* Sn₅Ge₇ [#156], neutral missing Ge atom (v_Ge) (site 7 of 7), supercell of 36 atoms: LDA theoretical E_LUMO − E_HOMO 0.000 eV